AFQMC on cohesion (against r2SCAN+rVV10) gives CsScO₂ in P4/nmm, tetragonal an AFQMC correction to the cohesive energy of -0.22 eV/atom.